Simulation summary

Crystal; System; Method; Remark; Log10 of the rate constant in s⁻¹ (200 °C); Log10 of the rate constant in s⁻¹ (300 °C); Log10 of the rate constant in s⁻¹ (400 °C)
inward migration of atomic nitrogen at the (10-10) surface of ruthenium; θ_N = 4.3 nm⁻² (3 atoms/cell), least-bound atom, IS: lowest subsurface minimum at depth ≤ 2.15 Å, FS: lowest minimum at depth 2.15–4.3 Å, rest of the adlayer still adsorbed; rev-vdW-DF2 + harmonic transition-state theory; not checked against measurements; -10.6; -6.5; -3.6